DFT results

compound, symmetry, case, functional, remark, result
CuAsO4, "C2/m, No. 12", Mo dopant on an As site (Mo_As), r²SCAN+rVV10 with HSE06 band edges, further charges may be stable, trap level E_t − E_v (+/0) 1.31 eV; trap depth E_c − E_t (+/0) 0.84 eV
lithium metaborate, "I-42d, No. 122", Be dopant on a B site (Be_B), r²SCAN with HSE06 band edges, -, trap level E_t − E_v (0/-) 1.97 eV; trap depth E_c − E_t (0/-) 7.24 eV
Rb2CuTaSe4, "Fddd, No. 70", N dopant on a Se site (N_Se), DD-RSH-CAM, further charges may be stable, trap level E_t − E_v (0/-) 2.06 eV; trap depth E_c − E_t (0/-) 1.78 eV
beta-GaS, P63/mmc, S vacancy, DD-RSH-CAM, further charges may be stable, trap level E_t − E_v (0/-) 2.08 eV; trap depth E_c − E_t (0/-) 0.61 eV; trap level E_t − E_v (-/2-) 2.60 eV; trap depth E_c − E_t (-/2-) 0.09 eV